Calculated properties

r2SCAN run on Ce2NpZrN6 (space group P21/c) finished: number of electrons in occupied 5f states per Np atom = 3.8, barycentre of the filled part of the Np 5f band referenced to the valence band edge E_v = -1.22 eV, number of electrons in occupied 4d states per Zr atom = 2.1, barycentre of the filled part of the Zr 4d band referenced to the valence band edge E_v = -2.96 eV, number of electrons in occupied 2p states per N atom = 3.8, barycentre of the filled part of the N 2p band referenced to the valence band edge E_v = -2.16 eV
r2SCAN run on MnRuPtZn (space group F-43m) finished: real relative permittivity (n² − k²) at 633 nm = -0.64, absorptive part ε_2 of the complex permittivity for 633 nm light = 28
r2SCAN run on Ti4CoGa3 (space group Pmm2) finished: resistivity–mean free path product along the worst axis = 105 ×10⁻¹⁶ Ω m²
r2SCAN+rVV10 run on C12H10Br2Se2 (space group P21) finished: average Bader volume per C atom = 11.5 Å^3, average Bader volume per H atom = 6.5 Å^3, average Bader volume per Se atom = 24.5 Å^3, average Bader volume per Br atom = 36.9 Å^3
r2SCAN run on BaAuZn2 (space group R3m) finished: average partial charge on barium by Bader partitioning = 1.24 e, average partial charge on gold by Bader partitioning = -1.17 e, average partial charge on zinc by Bader partitioning = -0.03 e
r2SCAN run on Ba3Au2Ge2 (space group Immm) finished: volume = 31.8 Å³ per atom
r2SCAN + SOC run on C14H18Cl2N2O2 (space group P-1) finished: energy separation of the spin-split valence bands = 0.00 meV, spin-splitting parameter α of the valence band = 0.00 eV Å, spin splitting Δ_CB = 0.00 meV, k-linear conduction-band spin-splitting coefficient = 0.00 eV Å
r2SCAN run on Ca4HfTa3N8 (space group R-3m) finished: ε_2^inter(3 eV) = 5.4, ε_2^inter(5 eV) = 2.7
r2SCAN run on Sc6Pt5Ga (space group P2/m) finished: width of the energy range where the principal components of Re ε differ in sign = 0.00 eV, average interband ε₂ between 800 and 2500 nm = 30
r2SCAN+rVV10 run on C30H40S8 (space group P-1) finished: ΔE_f = -0.06 eV/atom
r2SCAN run on Ag2BeSiO4 (space group Pca21) finished: E(VB) − E(VB−1) = 0.00 eV
r2SCAN+rVV10 run on Y6Si2SbTe3 (space group C2/m) finished: rigidity modulus = 43.1 GPa, elastic modulus = 106 GPa, Poisson coefficient = 0.23, volumetric mass density = 5.41 g cm⁻³, bulk modulus −V(∂P/∂V) = 66.4 GPa, universal anisotropy index (5G_V/G_R + K_V/K_R − 6) = 0.73
r2SCAN+rVV10 run on C14H14Mn2N2O16P2 (space group P-1) finished: calculated smallest direct band-gap energy E_g,dir = 0.36 eV
r2SCAN shifted to the HSE06 gap + SOC run on Pb5(PO4)3F (space group P63/m) finished: lowest photon energy with direct absorption coefficient α_dir ≥ 1 μm⁻¹ = 4.72 eV, calculated absorption edge offset above E_g = 0.17 eV, lowest photon energy with direct absorption coefficient α_dir ≥ 10 μm⁻¹ = 5.01 eV, direct absorption coefficient at 589 nm = 0.00 per μm, η_max of an ideal 0.5 μm thick solar cell (direct transitions only) = 0.0 %
r2SCAN run on La3RuGa2 (space group Pnma) finished: average Bader volume per La atom = 26.2 Å^3, average Bader volume per Ru atom = 25.2 Å^3, average Bader volume per Ga atom = 28.9 Å^3
HSE06 run on Bi5Al3Br12 (space group R-3c) finished: calculated electronic band gap = 2.19 eV